Compound & Functional & N-H distance in the transition state (breaking bond) [Å] & Magnitude of the transition state's imaginary frequency (rigid slab) [cm-1] & Net Bader charge on the adsorbate in the transition state [e] & Zero-point correction to the forward barrier [eV] \\
\hline
reaction Mo((CH3)3CNH)(NH2)* → Mo((CH3)3CNH)(NH)* + H* on Mo/N-terminated β-Mo2N(001) & rev-vdW-DF2 & 1.44 & 1345 & -0.60 & -0.21 \\